Computed values

## (010) M'-YbTaO4 surface, 16.0 Å film
DFT-HSE06 results
remark: 4f levels left out
electron affinity χ: 3.13 eV

## (11-20) InAl2B2As5 surface (space group R3m), 7.6 Å film
BEEF-vdW results
electron affinity χ: 4.44 eV

## ordered W0.5Mo0.5S1.5Se0.5 (space group C2/m), nanosheet, 3 layers
SCAN+rVV10 results
remark: doubtful
electron affinity χ: 4.05 eV

## Te2As2S (space group R-3m), nanosheet, 3 layers
HSE06+D3 results
electron affinity χ: 3.88 eV

## SiSTe (space group P21/c), nanosheet, 1 layer
rev-vdW-DF2 results
electron affinity χ: 3.74 eV

## (010) ordered Hg0.2Zn0.8S0.4Te0.6 surface (space group Cm), 8.3 Å film
vdW-DF3-opt1 results
electron affinity χ: 4.04 eV

## UB2O6 (space group C2), nanosheet, 3 layers
rVV10 results
electron affinity χ: 5.93 eV

## ordered In0.75Ga0.25Te0.25Se0.75 (space group Pm), nanosheet, 1 layer
HSE06+D3(BJ) results
remark: doubtful
electron affinity χ: 3.73 eV